Simulation summary

## Ba1 O4 Sb2 (P21/m)
r²SCAN, averaged at 300 K results
average hole effective mass: 1.66 m₀

## strontium imide (R3m)
DD-r²SCANH with spin-orbit coupling results
calculated energy gap: 3.7 eV